{"compound": "In-Ga-Zn oxide (amorphous, 1:3:6 metal atomic ratio)", "system": "Ga atom (bonded to 4 O at 1.80 to 1.92 Å), pristine structure from quench run 3", "method": "r2SCAN", "remark": "such values missed their lab check; a learned potential made the glass", "quadrupole coupling C_Q of ⁷¹Ga [MHz]": -18.9, "field-gradient asymmetry η": 0.49}
{"compound": "H-covered (000-1) surface of 4H-SiC", "system": "reaction H(g) + H* → H2(g) (abstraction by a radical) at a surface C atom, 0.98 nm² supercell", "method": "r2SCAN+rVV10", "zero-point correction to the activation barrier (from the adsorbed state) [eV]": -0.06, "zero-point correction to the transition-state energy (relative to the separated reactants) [eV]": -0.05, "zero-point correction to the adsorption energy before reaction [eV]": 0.01, "zero-point correction to the reaction energy (from the separated reactants to the separated products) [eV]": -0.02}
{"compound": "the gas-phase reaction WCl3 → WCl2 + Cl", "method": "a collision-limit estimate on r2SCAN-D4//PBE0-D3(BJ)", "remark": "not checked against measurements; a ground state's spin is unsure", "log10 of an upper bound on the high-pressure rate constant in s⁻¹ (200 °C)": -31.1, "log10 of an upper bound on the high-pressure rate constant in s⁻¹ (300 °C)": -22.8, "log10 of an upper bound on the high-pressure rate constant in s⁻¹ (400 °C)": -16.9}
{"compound": "gas-phase reaction of Ru(CH2CHCHCH2)(CO)2 with NH3 giving the oxidative-addition product RuH(CH2CHCHCH2)(NH2)(CO)2", "method": "transition-state theory with Eckart tunneling on PW6B95-D3(BJ)//ωB97X-D3(BJ)", "remark": "the same calculation in ωB97M-V missed its lab check on rates; part of the path wasn't followed, so the barrier may be higher; may be far slower at low pressure", "log10 of the rate constant in cm³ molecule⁻¹ s⁻¹ (100 °C, high-pressure limit)": -28.5, "log10 of the rate constant in cm³ molecule⁻¹ s⁻¹ (200 °C, high-pressure limit)": -25.4, "log10 of the rate constant in cm³ molecule⁻¹ s⁻¹ (300 °C, high-pressure limit)": -23.3, "log10 of the rate constant in cm³ molecule⁻¹ s⁻¹ (400 °C, high-pressure limit)": -21.8}
{"compound": "CH3 on clean Ge(100)-p(2×2) with buckled dimers", "system": "undissociated, 0.78 molecules/nm²", "method": "RPBE-D3//r2SCAN+rVV10", "remark": "the same calculation in r2SCAN+rVV10 missed its lab check", "adsorption energy (negative if bound) [eV]": -2.15}
{"compound": "bare Mo(110) versus amorphous SiO2 with 4.1 OH per nm²", "system": "initial uptake of HfCl4 with no inhibitor, precursor at 10 Pa", "method": "transition-state theory on r2SCAN+rVV10 (no better than guessing on published processes)", "remark": "this method missed its lab check on sticking probabilities; first steps on ideal surfaces, not a film's selectivity; one patch of a glass that a learned potential made; the slab has a lower form; this approach missed its lab check on selectivity; uptake on Mo(110) may be too high", "log10 of the uptake rate on Mo(110) over that on SiO2 (150 °C)": 0.0, "log10 of the uptake rate on Mo(110) over that on SiO2 (250 °C)": 0.0, "log10 of the uptake rate on Mo(110) over that on SiO2 (350 °C)": 0.0}
{"compound": "a 5-atom Mn cluster on monolayer MoS2", "system": "lowest heaped or upright form", "method": "r2SCAN+rVV10", "shortest Mn-Mn distance within the cluster [Å]": 2.57, "shortest distance to a surface S atom [Å]": 2.31, "net Bader charge on the cluster [e]": 2.13, "net Hirshfeld spin moment on the cluster [μB]": 3.3, "adhesion energy against the free cluster frozen in this shape (positive if bound) [eV]": 3.65}
{"compound": "the aqueous reaction H3PO4 + Si(OH)3(OBF2) → P(O)(OH)2(OBF2) + Si(OH)4", "system": "undissociated molecules at 1 mol/L in pure water, no explicit solvent", "method": "r2SCAN-D4/SMD//B3LYP-D4", "remark": "checked against only a few measurements", "Gibbs energy of reaction at 25 °C [kJ/mol]": 18.2}
{"compound": "the reaction Mo(CO)2* → Mo(CO)* + CO* on Mo(110)", "method": "r2SCAN+rVV10//rev-vdW-DF2", "remark": "the same calculation in rev-vdW-DF2 missed its lab check; an earlier saddle may be higher; the saddle is mainly another motion than the bond's breaking; the top lies below the separated reactants or products", "activation barrier from the adsorbed reactant [eV]": 0.42}
{"compound": "amorphous HfO2 surface with an OH density of 6.7 nm⁻²", "system": "reaction O-[C5H13O2Si]* + HfCp(NMe2)3 → O-Hf(C5H5)(NMe2)2* + [C5H13O2Si]NMe2* (HfCp(NMe2)3 = (cyclopentadienyl)tris(dimethylamido)hafnium) at a full inhibitor layer of trimethoxy(propyl)silane (bound by Si(nPr)(OMe)3 + H* → SiC5H13O2* + CH4O; 2.5 per nm²), less one molecule per cell,, cell footprint 1.19 nm², gas pressure set to 10 Pa", "method": "transition-state theory on optB88-vdW//r2SCAN+rVV10", "remark": "not checked against measurements; a by-product's leaving isn't counted; a higher saddle may lie on the way; an unconfirmed saddle; one patch of a glass that a learned potential made; other bonds change too; the product can fall back, so it assumes a further step that takes 1 s; with estimated vibrations", "log10 of the net rate per site in s⁻¹, ignoring competing reactions (150 °C)": -15.3, "log10 of the net rate per site in s⁻¹, ignoring competing reactions (250 °C)": -15.0, "log10 of the net rate per site in s⁻¹, ignoring competing reactions (350 °C)": -15.5}
{"compound": "β-Si3N4", "system": "Sb_N center, charge -1, spin 1/2, on the N site with 3 Si at a mean 1.74 Å, about Cs symmetry, nucleus: N with 3 Si at 1.73 to 1.77 Å, 3.09 Å from the atom with the most spin", "method": "PBEsol on HSE06 geometries", "remark": "this charge is never the stable one", "isotropic ¹⁴N hyperfine coupling a [MHz]": 23.6, "axial ¹⁴N hyperfine coupling b (A∥ = a + 2b) [MHz]": 1.66, "quadrupole coupling eQVzz/h of ¹⁴N [MHz]": -2.10, "net spin on the atom (in its Voronoi cell) [electrons]": 0.054}
{"compound": "a free-standing (112) film of 6 cation layers cut from anatase (I41/amd) TiO2", "system": "with 1 × (O added as a peroxide) on each face per 29 Å² cell", "method": "r2SCAN+rVV10", "remark": "not checked against measurements", "change from the bulk in the spacing between cation layers 1 and 2 (counted from the surface, mean of both faces) [%]": -2.4, "change from the bulk in the spacing between cation layers 2 and 3 (counted from the surface, mean of both faces) [%]": 0.1, "change from the bulk in the spacing between cation layers 3 and 4 (counted from the surface, mean of both faces) [%]": -0.7}
{"compound": "Ca4In2N", "space_group": "I4_1/amd, no. 141", "system": "r2SCAN-relaxed structure", "method": "PBEsol + Boltzmann transport with a constant mean free path", "remark": "the same calculation in r2SCAN missed its lab check; so anisotropic that a polycrystal's value can lie far from the mean", "ordinary weak-field Hall coefficient at 295 K (negative if electron-like) (field along a) [×10⁻¹⁰ m³/C]": 18.5, "ordinary weak-field Hall coefficient at 295 K (negative if electron-like) (field along c) [×10⁻¹⁰ m³/C]": 5.29, "ordinary weak-field Hall coefficient at 295 K (negative if electron-like) (averaged over directions) [×10⁻¹⁰ m³/C]": 14.1}
{"compound": "amorphous Al2O3 on amorphous InGaZnO4", "system": "In atom (bonded to 6 O at 2.07 to 2.36 Å; 2.8 Å from the defect's centre; 0.5 Å into the amorphous Al2O3 from the interface) at an O vacancy with added N (charge +3; spin moment 2 μB; 2.2 Å into the amorphous Al2O3 from the interface) in a stack", "method": "HSE06 ΔSCF", "remark": "atoms' shifts narrowly missed their lab check; one small model of the interface; the mean of any spin-split line; includes a wider rearrangement of the stack; atoms move off their sites; the band offset between the layers probably has the wrong sign", "core-level In 3d binding-energy shift (relative to the mean line inside the amorphous InGaZnO4 without the defect) [eV]": 1.35}
{"compound": "Y–O bond cleavage in YCl2(H2O)-OY(OH)2(H2O) (a cluster model of Y2O3) by HF together with H3O⁺ in aqueous solution", "system": "route starting with metal binding of the new group, in 1 M pre-associated etchant with 3 extra explicit solvent waters", "method": "ωB97M-V/SMD//B3LYP-D4", "remark": "this method missed its lab check; includes the metal's uptake of water; the metal may hold too few waters; forms with a further bridge, which can be much lower, were left out", "Gibbs energy of the reactant complex relative to the separated reactants (25 °C) [kJ/mol]": -200.3, "Gibbs energy of the first transition state relative to the separated reactants (Y-F forms, 25 °C) [kJ/mol]": -183.7, "Gibbs energy of the intermediate relative to the separated reactants (with the bond whole and a new group other than water on the metal, 25 °C) [kJ/mol]": -232.2, "Gibbs energy of the second transition state relative to the separated reactants (Y-O breaks, 25 °C) [kJ/mol]": -171.2, "Gibbs energy of the product complex relative to the separated reactants (25 °C) [kJ/mol]": -181.0}
{"compound": "Si(C4H3O5)(OH)3²⁻ (aq)", "system": "trigonal bipyramidal, singlet, ligand bound by 1 alcohol O and 1 carboxyl O; ligand, in any protonation state: L-malate", "method": "B3LYP-D4/C-PCM with 12 explicit outer waters", "mean bond length from Si to the ligand's alcohol O [Å]": 1.685, "mean bond length from Si to the ligand's carboxyl O [Å]": 1.905, "mean bond length from Si to hydroxide [Å]": 1.689, "number of hydrogen bonds donated to the outer waters": 3, "number of hydrogen bonds accepted from the outer waters": 9}
{"compound": "alpha-quartz SiO2", "space_group": "P3_221, no. 154", "system": "nearest-neighbor Mg_Si–V_O pair, charge -1, spin 1/2, about C1 symmetry, nucleus: O with 1 Si at 1.56 Å and 1 Mg at 1.85 Å, 3.99 Å from the atom with the most spin", "method": "HSE06", "principal ¹⁷O hyperfine value (smallest in size) [MHz]": -5.70, "principal ¹⁷O hyperfine value (middle in size) [MHz]": -5.77, "principal ¹⁷O hyperfine value (largest in size) [MHz]": -9.87, "core-polarization part of the isotropic ¹⁷O hyperfine coupling [MHz]": 0.89}
{"compound": "gaseous Si(OSiH3)⁺", "system": "singlet, cation of: (siloxo)silicon", "method": "ωB97X-D3(BJ)", "zero-point energy [eV]": 0.827, "lowest harmonic wavenumber [cm-1]": 136, "highest harmonic wavenumber [cm-1]": 2350}
{"compound": "Si-Si bond cleavage in SiH2(OH)-Si(OH)3 (a cluster model of silicon) by OH⁻ in aqueous solution", "system": "plus 3 explicit H2O, etchant conc. 1 M, proceeding associatively", "method": "ωB97M-V/C-PCM//B3LYP-D4", "remark": "this method missed its lab check; the change with temperature is unreliable", "log10 of the Eyring rate per bond in s⁻¹ (80 °C, 1 mol/L of etchant)": 6.2}
{"compound": "[Ga(H2O)6]³⁺(aq) + I⁻(aq) ⇌ [GaI(H2O)5]²⁺(aq) + H2O", "method": "PBE0-D3(BJ)/SMD//B3LYP-D4 with 12 explicit outer waters", "remark": "the same calculation in ωB97M-V/SMD missed its lab check; the method's mean absolute error on like measurements is 2.2 log units", "log10 of the binding constant at 25 °C": -6.2}
{"compound": "gaseous Ag(C2H4)⁺", "system": "singlet, cation of: (ethylene)silver", "method": "ωB97X-D3(BJ)", "Hirshfeld charge on the Ag atom [e]": 0.72, "Hirshfeld charge on the ethylene ligand [e]": 0.28}
{"compound": "amorphous In-Ga-Zn oxide (In:Ga:Zn = 2:1:1)", "system": "O atom (bonded to 2 In and 1 Ga at 1.82 to 2.17 Å) (the higher in coupling of 2 such), defect-free, quenched sample 5", "method": "r2SCAN with semicore states", "remark": "such values missed their lab check; a learned potential made the glass", "quadrupole coupling C_Q of ¹⁷O [MHz]": 4.93}
{"compound": "bcc W(100) under a thin melt-quenched TaN layer", "system": "layer of 44 atoms per nm², mean of 2 samples, 161 Å² surface cell", "method": "r2SCAN", "remark": "a learned potential made the layer; the bare face reconstructs in this cell", "mean W-N bond length between added atoms and the substrate [Å]": 2.21, "mean W-Ta bond length between added atoms and the substrate [Å]": 3.06}
{"compound": "amorphous In-Ga-Zn oxide (In:Ga:Zn = 2:2:1)", "system": "O atom (bonded to 1 In and 2 Ga at 1.82 to 2.12 Å), defect-free, quenched sample 5", "method": "LAK on r2SCAN geometries", "remark": "such values missed their lab check; a learned potential made the glass", "quadrupole coupling C_Q of ¹⁷O [MHz]": 4.14}
{"compound": "V2GaC", "space_group": "P6_3/mmc, no. 194", "method": "RPBE + Boltzmann transport", "remark": "the same calculation in r2SCAN missed its lab check", "electron mean free path at 295 K, as ρλ over the phonon-limited resistivity (along a) [nm]": 5.99, "electron mean free path at 295 K, as ρλ over the phonon-limited resistivity (along c) [nm]": 4.98, "current-weighted electron mean free path at 295 K (along a) [nm]": 6.49, "current-weighted electron mean free path at 295 K (along c) [nm]": 5.38}
{"compound": "NiAl", "space_group": "Pm-3m, no. 221", "system": "argon trapped by the aluminum vacancy, Ar adjacent to 8 Ni and 6 Al", "method": "PBEsol on rescaled r2SCAN geometries", "remark": "not checked against measurements; the small cell strains the interstitial, raising its energy; the lone vacancy reconstructs, with one Ni atom moved from its own site to a site of Al", "binding energy of interstitial Ar to the vacancy (positive if they attract, without zero-point energy) [eV]": 5.24, "binding energy of interstitial Ar to the vacancy (positive if they attract, with zero-point energy from r2SCAN) [eV]": 5.26}
{"compound": "Si–N bond cleavage by F⁻ in the silicon nitride cluster model SiF3-NHSiH3 in aqueous solution", "system": "plus 3 explicit H2O, etchant conc. 1 M, proceeding associatively", "method": "r2SCAN-D4/SMD//B3LYP-D4", "remark": "this method missed its lab check; ωB97M-V's Si-N barriers are far below those from measured etch rates", "Gibbs energy barrier at 25 °C (largest rise from the reactants or any minimum reached first) [kJ/mol]": 34.0, "log10 of the Eyring rate per bond in s⁻¹ (25 °C, 1 mol/L of etchant)": 6.8}
{"compound": "rutile SnO2", "system": "Ir_Sn center", "method": "DD-RSH-CAM", "zero phonon line (hole capture at charge 0) [eV]": 2.46, "relaxation energy (hole capture at charge 0) [eV]": 0.71, "mean phonon energy (hole capture at charge 0) [meV]": 82, "lower bound on the Huang Rhys factor (hole capture at charge 0)": 8.7, "classical barrier to nonradiative capture (hole capture at charge 0) [eV]": 1.07, "emission peak if radiative (hole capture at charge 0) [eV]": 1.74}
{"compound": "a-InGaZnO4 at a low density of 5.53 g/cm³", "system": "O atom (bonded to 3 In and 1 Zn; 3.68 Å from the defect) at an O vacancy (charge +2; the missing O was bonded to 3 In and 1 Ga; nearest metals Ga at 2.1 Å, In at 2.4 Å, In at 2.4 Å, In at 2.6 Å and In at 3.1 Å)", "method": "r2SCAN", "remark": "such values missed their lab check; a learned potential made the glass", "quadrupole coupling C_Q of ¹⁷O [MHz]": -0.94, "field-gradient asymmetry η": 0.37}
{"compound": "polar o-Hf0.25Zr0.75O2 with 6.25% of the cations replaced by Ge", "system": "no applied stress, one quasirandom Zr23Hf7Ge2O64 supercell, single-domain homogeneous reversal by way of the T phase (P4_2/nmc)", "method": "r2SCAN+rVV10", "remark": "this method missed its lab check; real films switch at far lower fields", "intrinsic coercive field from the path's steepest slope (forward) [MV/cm]": 8.5, "intrinsic coercive field from the path's steepest slope (backward) [MV/cm]": 6.8}
{"compound": "reaction Ti(CH3C(CH2)CH3)(N(CH3)2)2Cl* → Ti(N(CH3)2)2Cl* + CH3C(CH2)CH3* on Al-terminated γ-TiAl(110)", "method": "harmonic transition-state theory on RPBE//rev-vdW-DF2", "remark": "the program warned about an electronic state", "log10 of the forward rate constant in s⁻¹ (200 °C)": 10.5, "log10 of the forward rate constant in s⁻¹ (300 °C)": 11.2, "log10 of the forward rate constant in s⁻¹ (400 °C)": 11.6, "log10 of the backward rate constant in s⁻¹ (300 °C, per site at unit coverages)": -3.0}
{"compound": "layered hexagonal (held flat) GaN with Zn on 6.25% of the cation sites and compensating vacancies on 2.08% of the N sites", "system": "stress-free, one quasi-random Ga45Zn3N47 cell", "method": "r2SCAN", "remark": "not checked against measurements", "lattice constant a [Å]": 3.323, "lattice constant c [Å]": 4.702}